DFT results

formula, system, method, remark, energy above the wurtzite phase [meV per formula unit]
zinc-blende-phase Zn₀.₆₇Mg₀.₃₃O alloyed with Se on 4.17% of the anion sublattice, "stress-free, one quasi-random Zn32Mg16O46Se2 cell", r2SCAN+rVV10, not checked against measurements, 24.1
"Zn₀.₆₇Mg₀.₃₃O in the flat-layer P6_3/mmc-type hexagonal structure (planarity imposed), cation sites 2.08% occupied by Si and 2.08% vacant for charge neutrality", "stress-free, one quasi-random Zn30Mg16SiO48 cell", r2SCAN+rVV10, not checked against measurements, 32.3
NaCl-type AlN with Y substituting 25% of the cations, "stress-free, one quasi-random Al36Y12N48 cell", HSE06 on r2SCAN+rVV10 geometries, the same calculation in r2SCAN+rVV10 missed its lab check, 245.2
"strontium and zirconium co-doped AlN, rocksalt phase, at 8.33% and 8.33% of the cation sites, respectively", "stress-free, one quasi-random Al40Sr4Zr4N48 cell", r²SCAN, the same calculation in r2SCAN+rVV10 missed its lab check, 422.7